{"formula": "ordered Hf0.5Zr0.5N", "sg": "P-6m2", "xc": "DFT-HSE06", "calculated energy band gap [eV]": 0.00}